{"formula": "gaseous BCl(NH2)2", "case": "name: diaminochloroborane", "xc": "binary-encounter-Bethe (BEB) theory on G0W0 levels//ωB97X-D3(BJ)", "remark": "this method missed its lab check", "maximum total ionisation cross section by electron impact [Å²]": 10.8}